Simulation summary

1. ligand-exchange equilibrium [VO$_2$(OH)$_2$]⁻ + H$_4$SiO$_4$ ⇌ [VO$_2$(H$_3$SiO$_4$)(OH)]⁻ + H$_2$O in water, ligand, in any protonation state: silicate: LC-ωPBE-D3(BJ)/SMD//B3LYP-D4 with no outer waters (remark: not checked against measurements, and ωB97M-V/SMD's mean absolute error on binding constants is 8.1 log units) logarithmic equilibrium constant log K at 25 °C 2.3
2. ligand-exchange equilibrium [TeO(OH)$_5$]⁻ + C$_2$H$_5$NO$_2$ ⇌ [TeO(C$_2$H$_4$NO$_2$)(OH)$_4$]⁻ + H$_2$O in water, ligand, in any protonation state: glycinate: ωB97M-V/SMD//B3LYP-D4 with no outer waters (remark: not checked against measurements, and ωB97M-V/SMD's mean absolute error on binding constants is 8.1 log units) logarithmic equilibrium constant log K at 25 °C -3.2, Δ$_r$G⦵(25 °C) 18.1 kJ/mol
3. [Zr(OH)$_2$(H$_2$O)$_6$]²⁺ + NH$_2$OH = [Zr(NH$_2$O)(OH)(H$_2$O)$_5$]²⁺ + 2 H$_2$O (aqueous), ligand, in any protonation state: hydroxylamine: DLPNO-CCSD(T)/CBS//B3LYP-D4 plus ωB97M-V/SMD solvation with no outer waters (remark: not checked against measurements, and ωB97M-V/SMD's mean absolute error on binding constants is 8.1 log units) logarithmic equilibrium constant log K at 25 °C 8.8
4. the aqueous equilibrium [WO2F2(H2O)2] + HF ⇌ [WOF3(OH)(H2O)] + H2O: r²SCAN-D4/SMD//B3LYP-D4 with 12 explicit outer waters (remark: not checked against measurements, and ωB97M-V/SMD's mean absolute error on binding constants is 1.8 log units) logarithmic equilibrium constant log K at 25 °C -0.5
5. substitution of C$_2$H$_4$O$_2$ for H$_2$O in aqueous [TiO(H$_2$O)$_5$]²⁺ to form [TiO(C$_2$H$_4$O$_2$)(H$_2$O)$_4$]²⁺, ligand, in any protonation state: acetate: ωB97M-V/SMD//B3LYP-D4 with 12 explicit outer waters plus a DLPNO-CCSD(T) correction found without them (remark: not checked against measurements, and ωB97M-V/SMD's mean absolute error on binding constants is 1.8 log units) logarithmic equilibrium constant log K at 25 °C -1.3
6. ligand-exchange equilibrium [TeO(OH)$_5$]⁻ + C$_3$H$_4$O$_4$ ⇌ [Te(C$_3$H$_2$O$_4$)(OH)$_5$]⁻ + H$_2$O in water, ligand, in any protonation state: malonate: ωB97M-V/SMD//B3LYP-D4 with 12 explicit outer waters plus a DLPNO-CCSD(T) correction found without them (remark: not checked against measurements, and ωB97M-V/SMD's mean absolute error on binding constants is 1.8 log units) logarithmic equilibrium constant log K at 25 °C -1.2
7. complexation of aqueous [Sn(OH)$_4$(H$_2$O)$_2$] by H$_3$PO$_4$ to form [Sn(H$_2$PO$_4$)(OH)$_3$(H$_2$O)$_2$] with loss of H$_2$O, ligand, in any protonation state: phosphate: r²SCAN-D4/SMD//B3LYP-D4 with no outer waters (remark: not checked against measurements, and ωB97M-V/SMD's mean absolute error on binding constants is 8.1 log units) logarithmic equilibrium constant log K at 25 °C 7.6
8. ligand-exchange equilibrium [VO$_2$F(OH)]⁻ + HF ⇌ [VO$_2$F$_2$]⁻ + H$_2$O in water: PBE0-D3(BJ)/SMD//B3LYP-D4 with no outer waters (remark: not checked against measurements, and ωB97M-V/SMD's mean absolute error on binding constants is 8.1 log units) logarithmic equilibrium constant log K at 25 °C 6.3
9. ligand exchange [TaO(OH)$_3$(H$_2$O)$_2$] + CH$_3$O$_3$S⁻ + H⁺ → [Ta(CH$_3$O$_3$S)(OH)$_4$(H$_2$O)] + H$_2$O in water, ligand, in any protonation state: methanesulfonate: DLPNO-CCSD(T)/CBS//B3LYP-D4 plus ωB97M-V/SMD solvation with no outer waters and a literature proton hydration energy (remark: not checked against measurements, and ωB97M-V/SMD's mean absolute error on binding constants is 8.1 log units) logarithmic equilibrium constant log K at 25 °C 1.5
10. complexation of aqueous [ReO$_3$(OH)(H$_2$O)] by H$_2$O$_2$ to form [ReO$_2$(O$_2$)(OH)(H$_2$O)] with loss of H$_2$O, ligand, in any protonation state: peroxide: DLPNO-CCSD(T)/CBS//B3LYP-D4 plus ωB97M-V/SMD solvation with no outer waters (remark: not checked against measurements, and ωB97M-V/SMD's mean absolute error on binding constants is 8.1 log units) logarithmic equilibrium constant log K at 25 °C -3.7
11. formation of [HfF$_4$(OH)$_2$]²⁻ from [HfF$_3$(OH)$_3$]²⁻ and HF in aqueous solution with release of H$_2$O: LC-ωPBE-D3(BJ)/SMD//B3LYP-D4 with no outer waters (remark: not checked against measurements, and ωB97M-V/SMD's mean absolute error on binding constants is 8.1 log units) logarithmic equilibrium constant log K at 25 °C 14.1
12. complexation of aqueous [Si(OH)$_4$] by C$_9$H$_7$NO to form [Si(C$_9$H$_6$NO)(OH)$_3$] with loss of H$_2$O, ligand, in any protonation state: 8-hydroxyquinolinate: DLPNO-CCSD(T)/CBS//B3LYP-D4 plus ωB97M-V/SMD solvation with no outer waters (remark: not checked against measurements, and ωB97M-V/SMD's mean absolute error on binding constants is 8.1 log units) logarithmic equilibrium constant log K at 25 °C -3.3